{"formula": "aqueous [RuF(OH)2(H2O)3]", "case": "octahedral, doublet", "xc": "B3LYP-D4/C-PCM with no outer waters", "ruthenium–fluorine bond length [Å]": 2.034, "shortest Ru–OH bond length [Å]": 1.955, "length of the longest ruthenium–hydroxide bond [Å]": 1.978, "shortest Ru–O(water) distance [Å]": 2.117, "max. ruthenium–water bond length r(Ru–Ow) [Å]": 2.172}